{"compound": "defective CaTiO3 in the perovskite structure with 1 O vacancy and 2 Ca-site Na per 8 f.u.", "system": "lowest arrangement found, stress-free, space group P1, pseudocubic axes a ≤ b ≤ c", "method": "PBEsol on r²SCAN+rVV10 geometries", "remark": "not checked against measurements", "mean Born dynamical charge of titanium in the a direction [e]": 6.64, "average Ti Born charge Z* parallel to b [e]": 6.41, "avg. Ti Born effective charge (BEC, cc component) [e]": 6.08, "mean Born dynamical charge of oxygen in the a direction [e]": -3.03, "average O Born charge Z* parallel to b [e]": -2.95, "avg. O Born effective charge (BEC, cc component) [e]": -2.86}